Simulation summary

We ran MS-B86bl on Al incorporated on the Pt sublattice (Al_Pt) in rhodium platinum silicide RhPtSi (space group F-43m) (site fraction 1/8) and found that its electronic density of states near the Fermi level (within about 0.4 eV) is 0.246 states/eV per atom. We ran HSE06 on La2Rh4Ga3Al intermetallic (space group P-4m2) and found that its electronic density of states near the Fermi level (within about 0.4 eV) is 0.426 states/eV per atom.